In the lab, CaZn5 (P6/mmm) shows a formation enthalpy of -138.1 kJ/mol, or -0.2386 eV/atom (ξ). Calculations on hexagonal Ca-Zn compound CaZn5 (#191) with LAK (remark: doubtful: it includes the strain energy of another functional's geometry) yield an E_f of -0.24 eV atom⁻¹.
With PBE, we obtain for trigonal Pt-Ga compound Pt2Ga3 (#164) an E_f of -0.59 eV atom⁻¹.
With r2SCAN+rVV10, we obtain for hexagonal AlB3N2P2 (#187) (remark: doubtful: it includes the strain energy of another functional's geometry) an E_f of -0.18 eV atom⁻¹.
Calculations on tetragonal copper aluminum oxide CuAlO2 (#122) with PBE+D3(BJ) yield an E_f of -1.90 eV atom⁻¹.
Calculations on orthorhombic Mn-Fe-Pt-Ni compound MnFePtNi5 (#74) with PBE (remark: doubtful: it includes the strain energy of another functional's geometry) yield an E_f of -0.17 eV atom⁻¹.
With SevenNet-l3i5 (machine-learned potential), we obtain for monoclinic ordered Hf0.5Zr0.5N (#5) an E_f of -1.76 eV atom⁻¹.
With PET-OMat-S (machine-learned potential), we obtain for rhombohedral AgInPI (#160) an E_f of -0.11 eV atom⁻¹.
With SevenNet-l3i5 (machine-learned potential), we obtain for orthorhombic Ni-Au-Sn compound NiAuSn8 (#21) an E_f of -0.09 eV atom⁻¹.